Simulation summary

MgHgSi<sub>2</sub>As<sub>4</sub>(001) slab (I-4), a half layer of As termination above MgSi, from the bulk band edges by r²SCAN → conduction band minimum below the vacuum level 4.38 eV
betaII-lithium zinc silicate(010) slab, Li<sub>2</sub>O<sub>2</sub> termination above ZnSiO, from the bulk band edges by r²SCAN → conduction band minimum below the vacuum level 1.73 eV